gas-phase reaction e + SbCl2I → SbCl2 + I⁺ + 2e by PBE0-D3(BJ)//ωB97X-D3(BJ) (remark: not checked against measurements) => thermodynamic threshold energy at 0 K 12.56 eV